When trigonal SiC (space group No. 156) (pressure: 5 GPa) is calculated with GFN1-xTB (tight binding), the electron effective mass is 0.60 m_e. Experimentally, SiC (alpha, wurtzite, P63mc) at ambient pressure has an electron mass of 0.6 m_e (300 K).
We ran PBEsol on tetragonal ordered Ga0.5In0.5N (space group No. 115) (remark: doubtful: the gap is so narrow that the bands may be inverted) and found that its electron effective mass is 0.05 m_e.
When tetragonal ordered In0.25Ga0.75P (space group No. 121) (fixed InGa3As4 cell) is calculated with PBEsol, the electron effective mass is 0.04 m_e.
When In2AlN3 (space group P-3m1) (-2.4% uniaxial strain along [0001]) is calculated with PBEsol, the electron effective mass is 0.15 m_e.
When BeTe (space group F-43m) (-1% uniaxial strain along [111]) is calculated with PBEsol, the electron effective mass is 0.34 m_e.
When trigonal MgGeN2 (space group No. 156) is calculated with PBEsol (remark: doubtful: the gap is so narrow that the bands may be inverted), the electron effective mass is 0.11 m_e.
When tetragonal MgZn2O3 (space group No. 119) (uniaxially strained by +1.5% along [001]) is calculated with RPBE+D3, the electron effective mass is 0.23 m_e.
When ZnSe (uniaxially strained by +2% along [001]) is calculated with PBEsol, the electron effective mass is 0.09 m_e. As measured, unstrained ZnSe (zincblende, F-43m) has an electron mass of 0.14 m_e (300 K).
When zinc-blende BN (biaxial ε_∥ = +0.5%, (111) plane) is calculated with PBE, the electron effective mass is 0.39 m_e.
We ran rSCAN on HfSiC2 (space group R3m) (remark: doubtful) and found that its electron effective mass is 0.69 m_e.
We ran PBEsol on orthorhombic ordered In0.5Al0.5N (space group No. 26) (fixed GaAlN2 cell) and found that its electron effective mass is 0.24 m_e.
When tetragonal ordered ZnSe0.5Te0.5 (space group No. 115) (uniaxially strained by +1% along [001]) is calculated with r2SCAN+rVV10, the electron effective mass is 0.13 m_e.
We ran GLLB-SC on antifluorite Na2S and found that its electron effective mass is 0.38 m_e.
When half-Heusler TiNiSn (space group No. 216) (pressure: 7.5 GPa) is calculated with PBE, the electron effective mass is 0.74 m_e. As measured, TiNiSn (half-Heusler, F-43m) has an electron mass of 1.9 m_e (polycrystal, 1.3e+19 carriers per cm³, 298 K, density-of-states, derived from Seebeck coefficient and carrier density, minor Ti6Sn5 and Sn phases, Seebeck and Hall).
When oldhamite (CaS) (pressure: 1 GPa) is calculated with PW91, the electron effective mass is 0.40 m_e.
We ran PBEsol on Sr4H4BrCl3 (space group I4mm) and found that its electron effective mass is 0.53 m_e.
We ran PBEsol on NaCl and found that its electron effective mass is 0.39 m_e.
When cubic perovskite CsCaF3 (space group Pm-3m) is calculated with GLLB-SC, the electron effective mass is 0.49 m_e.
We ran r2SCAN on rhombohedral SrCAs2 (space group No. 166) (remark: doubtful) and found that its electron effective mass is 0.29 m_e.
When Na3As-type Na3Sb is calculated with PBEsol, the electron effective mass is 0.06 m_e.
When SiGe (space group P-6m2) is calculated with r2SCAN, the electron effective mass is 0.40 m_e.
We ran PBEsol on tetragonal Ga2AlP2Sb (space group No. 119) (fixed Ga2AlP2As cell) and found that its electron effective mass is 0.16 m_e.
When rock-salt CsF (space group Fm-3m) (at 2 GPa) is calculated with TASK, the electron effective mass is 0.57 m_e.
When CaO (biaxial ε_∥ = +2.4%, (001) plane) is calculated with PBE, the electron effective mass is 0.60 m_e. As measured, unstrained CaO (phase not stated) has an electron mass of 0.68 m_e (700 to 800 K, polaron, Hall mobility).